First-principles data

- zinc chromium fluoride ZnCrF7 (Imma), element: Li: r²SCAN+U mean binding energy of lithium in the interstices 6.03 eV atom⁻¹, mean lithium intercalation potential 6.03 V, ΔV/V_0 on Li insertion 5.2 %, lithium atoms accommodated per host formula unit 1, decomposition energy after filling with lithium (negative if stable) 22 meV per atom
- SrMn(PO4)2 (P-3), element: Li: r²SCAN+U mean binding energy of lithium in the interstices 3.82 eV atom⁻¹, mean lithium intercalation potential 3.82 V, ΔV/V_0 on Li insertion 10.0 %, lithium atoms accommodated per host formula unit 2, decomposition energy after filling with lithium (negative if stable) 4 meV per atom
- iron chromium oxide FeCr2O7 (C2), element: Li: PBE+U mean binding energy of lithium in the interstices 3.49 eV atom⁻¹, mean lithium intercalation potential 3.49 V, ΔV/V_0 on Li insertion -4.6 %
- NdVO4 (I41/amd), element: Li: r²SCANh (remark: 4f levels left out) mean binding energy of lithium in the interstices 1.52 eV atom⁻¹, mean lithium intercalation potential 1.52 V, ΔV/V_0 on Li insertion 4.2 %, lithium atoms accommodated per host formula unit 1, calculated E_g (Li-filled) 2.21 eV, maximum strain on full Li insertion 1.7 %